DFT results

Crystal & Symmetry & Case & Method & Remark & Result \\
\hline
Ag$_{4}$CuAl$_{3}$ & P2/m, #10 & - & DFT (r2SCAN) & - & length of lattice vector a 4.871 Å; lattice parameter b 2.860 Å; unit-cell edge length c 9.047 Å \\
CaLa$_{2}$Zn$_{3}$ & P4/mmm, #123 & neutral point defect v$_{\mathrm{Ca}}$, 24-site supercell, all Δμ = 0 relative to the elemental phases & hybrid DFT (HSE06) & doubtful: it includes the strain energy of another functional's geometry & formation energy E$_{f}$ 1.90 eV \\
Y$_{2}$Cu$_{2}$O$_{2}$SeS & Imma, #74 & - & DFT (r2SCAN) & - & volume per atom 15.8 Å3/atom \\
Ti$_{3}$W$_{2}$Zn & - & (110) surface slab, ~9 Å thick & hybrid DFT (HSE06) & - & theoretical band-gap energy 0.00 eV \\
ordered Zn$_{0.25}$Mg$_{0.75}$S & Fmm2, #42 & - & DFT (PBEsol) & - & effective mass of electrons 0.23 m0 \\
Sb4Te3 & R-3m & Ti substituting for Sb (6-fold site), 1 in 16 & SCAN+rVV10 & - & M$_{tot}$ per cell 1.001 Bohr magnetons; largest single-site spin moment (m$_{max}$) 0.972 Bohr magnetons \\
GeSi7 & Pmma & neutral Si-on-Ge antisite, 32-atom cell & GW (G0W0@PBE) & - & theoretical widest band gap in the vicinity of the Fermi level 0.978 eV; theoretical E$_{LUMO}$ − E$_{HOMO}$ 0.978 eV \\
Sr$_{2}$SeBr$_{2}$ & R-3m, #166 & - & r²SCAN+D3(BJ) & - & volume per atom 34.1 Å3/atom \\
La$_{2}$AgP$_{2}$O(110) slab & C2/m, #12 & d$_{slab}$ = 4.0 Å & hybrid DFT (HSE06) & - & ionization potential 3.09 eV \\
HfZr$_{3}$Ti$_{4}$N$_{8}$ & R3m, #160 & - & hybrid DFT (HSE06) & - & near-Fermi-level density of states (DOS, window half-width ≈ 0.4 eV) 0.307 states/eV per atom \\
SnGeO4 & Pmmm & - & BEEF-vdW & - & theoretical band-gap energy 1.06 eV \\
YNiCuZn & R3m & neutral Y-on-Cu antisite, 32-atom cell & DFT (PBEsol) & - & near-Fermi-level density of states (DOS, window half-width ≈ 0.4 eV) 0.625 states/eV per atom \\